Computed values

ordered In₀.₅Ga₀.₅Se₀.₇₅Te₀.₂₅ in P1, triclinic was studied in rVV10, where its theoretical ε(lowest unoccupied) − ε(highest occupied) equals 0.095 eV.
W_Cd in Cu₂CdSnTe₄ in I4̄2m, tetragonal (1 of 4 replaced) was studied in N12 (remark: doubtful: the moment doesn't fit the electron count, so bands are partly filled on this k-mesh), where its theoretical ε(lowest unoccupied) − ε(highest occupied) equals 0.000 eV.
Pb₂Cd₂SnS₅ in R3̄m, rhombohedral was studied in r2SCAN+rVV10+SOC, where its theoretical ε(lowest unoccupied) − ε(highest occupied) equals 0.361 eV.
Neutral V_Na (next to 2 Cl and 4 H) in Na₅HCl₄ in I4/mmm, tetragonal (30-atom host supercell) was studied in HSE06, where its theoretical ε(lowest unoccupied) − ε(highest occupied) equals 2.752 eV and its total spin magnetic moment of the cell equals 1 Bohr magnetons.
Within LDA, ordered In₀.₈Al₀.₂P₀.₆Sb₀.₄ in I4̄m2, tetragonal is found to have a theoretical ε(lowest unoccupied) − ε(highest occupied) of 0.050 eV.
Within r2SCAN, neutral P_Zn in Fr₄ZnP₂ in R3̄m, rhombohedral (28-atom host supercell) (remark: doubtful: the moment doesn't fit the electron count, so bands are partly filled on this k-mesh) is found to have a theoretical ε(lowest unoccupied) − ε(highest occupied) of 0.000 eV.
As_O (4-fold site) in trizinc divanadate in Cmce, orthorhombic (1 of 16 replaced) was studied in HISS, where its theoretical ε(lowest unoccupied) − ε(highest occupied) equals 0.065 eV, its total spin magnetic moment of the cell equals 1 Bohr magnetons and its maximum site-projected spin moment equals 0.412 Bohr magnetons.
Re_Pb in tetragonal lead titanium oxide (1 of 8 replaced) was studied in HSE06, where its theoretical ε(lowest unoccupied) − ε(highest occupied) equals 1.077 eV, its total spin magnetic moment of the cell equals 3 Bohr magnetons and its maximum site-projected spin moment equals 1.582 Bohr magnetons.
Within DD-RSH-CAM, Zn substituting for Bi (site 3 of 3) in Bi3InS6 in Cm (1 in 9) is found to have a theoretical ε(lowest unoccupied) − ε(highest occupied) of 0.000 eV.
Neutral Taᵢ in tantalum monophosphide in I4₁md, tetragonal (36-atom host supercell) was studied in r2SCAN-L, where its theoretical ε(lowest unoccupied) − ε(highest occupied) equals 0.000 eV.
Within rVV10, ordered Hf₀.₇₅Zr₀.₂₅S₁.₂₅Te₀.₇₅ in Pm, monoclinic is found to have a theoretical ε(lowest unoccupied) − ε(highest occupied) of 0.000 eV.
Neutral Fᵢ in Cr₃GaHfSe₈ in R3m, rhombohedral (26-atom host supercell) was studied in TPSSh (remark: doubtful: the moment doesn't fit the electron count, so bands are partly filled on this k-mesh), where its theoretical ε(lowest unoccupied) − ε(highest occupied) equals 0.000 eV, its total spin magnetic moment of the cell equals 18.5 Bohr magnetons and its maximum site-projected spin moment equals 3.375 Bohr magnetons.
Neutral Nᵢ in Sr₃VN₃ in Cmcm, orthorhombic (28-atom host supercell) was studied in BLYP, where its theoretical ε(lowest unoccupied) − ε(highest occupied) equals 0.023 eV.
Se_S (next to 3 Mo) in ordered W₀.₂₅Mo₀.₇₅STe in P6̄m2, hexagonal (1 of 16 replaced) was studied in sX-LDA, where its theoretical ε(lowest unoccupied) − ε(highest occupied) equals 0.000 eV.
Cs_Rb in RbMo₃S₃ in P6₃/m, hexagonal (1 of 4 replaced) was studied in HSE06 (remark: doubtful: the cell isn't fully relaxed), where its theoretical ε(lowest unoccupied) − ε(highest occupied) equals 0.134 eV.
Au_Hg (site 1 of 2) in ordered HgGe₀.₅Si₀.₅As₂ in I4̄, tetragonal (1 of 8 replaced) was studied in PBEsol, where its theoretical ε(lowest unoccupied) − ε(highest occupied) equals 0.000 eV.
In₂GaPAs₂ in P3m1, trigonal was studied in PBEsol, where its theoretical ε(lowest unoccupied) − ε(highest occupied) equals 0.000 eV.
Within LDA, neutral V_O (next to 1 Mo) in MoIn₂SbO₈ in Cmmm, orthorhombic (24-atom host supercell) (remark: not the ground state) is found to have a theoretical ε(lowest unoccupied) − ε(highest occupied) of 0.000 eV.
Neutral Pᵢ in In₇N₂PAs₄ in Imm2, orthorhombic (28-atom host supercell) was studied in HSEsol (remark: doubtful: the moment doesn't fit the electron count, so bands are partly filled on this k-mesh), where its theoretical ε(lowest unoccupied) − ε(highest occupied) equals 0.000 eV, its total spin magnetic moment of the cell equals 0.750 Bohr magnetons and its maximum site-projected spin moment equals 0.103 Bohr magnetons.
Within HLE17, Ca_Mo in 2H-molybdenum(IV) selenide in P6₃/mmc, hexagonal (25% Ca substitution) is found to have a theoretical ε(lowest unoccupied) − ε(highest occupied) of 0.000 eV.
As_S (site 4 of 5) in ordered HfSnS₂.₅Se₁.₅ in P3m1, trigonal (1 of 15 replaced) was studied in vdW-DF-cx, where its theoretical ε(lowest unoccupied) − ε(highest occupied) equals 0.000 eV.
Within HSE06+D3(BJ), Se_Sb in SrCdSbBr in R3̄m, rhombohedral (1 of 8 replaced) is found to have a theoretical ε(lowest unoccupied) − ε(highest occupied) of 0.000 eV.
Within TM, S substituting for P (next to 4 Al) in In3Al3N4P2 in P1 (1 in 4) is found to have a theoretical ε(lowest unoccupied) − ε(highest occupied) of 0.000 eV.
Neutral V_Mo in MoSeTe in P6₃mc, hexagonal (24-atom host supercell) was studied in LDA, where its theoretical ε(lowest unoccupied) − ε(highest occupied) equals 0.000 eV.